formula & symmetry & functional & result \\
\hline
BaTi2TeO8 & C2/m & r²SCAN & formation energy -2.56 eV per atom \\
SrRh2Sn & P63/mmc & r²SCAN & mean Bader basin volume (Sr) 19.9 Å³; mean Bader basin volume (Rh) 23.7 Å³; mean Bader basin volume (Sn) 24.4 Å³ \\